Compound; Case; Method; Remark; Reaction energy relative to isolated adsorbed species, without coadsorbate interactions [eV]
reaction Ru(C6H6)(tmm)* + O* → Ru(C6H6)* + CH2C(CH2)CH2O* on Ru(0001); tmm: trimethylenemethane; r²SCAN+rVV10//rev-vdW-DF2; this method puts whole depositions too far uphill; -1.64